First-principles data

r2SCAN+rVV10 run on adsorbate-free Mo(110), gain peak (mostly the wag of CH2 bonded to C and three Mo) in the infrared difference spectrum (after less before, reacting groups only, field normal to the surface, 20 cm-1 line width) of the step ZnEt2 → ZnEt* + Et*, slab model with a cell area of 1.1 nm² (remark: not checked against measurements; the product may have lower forms) finished: infrared intensity per cell of a single line as high as the gain peak = 1.5 km/mol
r2SCAN+rVV10 run on α-cristobalite SiO2(101) surface with 4.9 single silanol groups per nm², gain peak (mostly the O-H stretch of hydrogen-bonded OH bonded to Si) in the infrared difference spectrum (after less before, reacting groups only, field normal to the surface, 20 cm-1 line width) of the step O-Hf(OMe)3* → O-HfH(OMe)2* + H2C=O (earlier: Hf(OMe)4 monomer binds at O-H and loses OMe as MeOH), slab model with a cell area of 1.6 nm² (remark: not checked against measurements; the product may have lower forms) finished: infrared intensity per cell of a single line as high as the gain peak = 280 km/mol
r2SCAN+rVV10 run on hydroxylated monoclinic HfO2(001), with 7.6 bridging OH per nm², gain peak (mostly the O-H stretch of OH bonded to two Hf) in the infrared difference spectrum (after less before, reacting groups only, field normal to the surface, 20 cm-1 line width) of the step O-H* + O-HfCl3* → (O)2HfCl2* + HCl (earlier: HfCl4 binds at O-H and loses Cl as HCl; one surface proton had also moved), 1.1 nm² cell (remark: not checked against measurements; the product may have lower forms) finished: infrared intensity per cell of a single line as high as the gain peak = 2.3 km/mol
r2SCAN+rVV10 run on H-passivated Ge(111) surface with one H bonded to each top-layer Ge, gain peak (mostly the antisymmetric deformation of CH3 bonded to N; the lower in wavenumber of 2 such) in the infrared difference spectrum (after less before, reacting groups only, field normal to the surface, 20 cm-1 line width) of the step Ge-H* + Hf(NMe2)4 → Ge-Hf(NMe2)3* + HNMe2, slab model with a cell area of 1.2 nm² (remark: not checked against measurements; the product may have lower forms) finished: infrared intensity per cell of a single line as high as the gain peak = 11 km/mol
r2SCAN+rVV10 run on Si(100)-(2×1):H with one H bonded to each Si of every dimer, gain peak (mostly the antisymmetric deformation of CH3 bonded to Si) in the infrared difference spectrum (after less before, reacting groups only, field normal to the surface, 20 cm-1 line width) of the step Si-H* + SiMe3(NMe2) → Si-SiMe3* + HNMe2, slab model with a cell area of 1.2 nm² (remark: not checked against measurements; the product may have lower forms) finished: infrared intensity per cell of a single line as high as the gain peak = 7.1 km/mol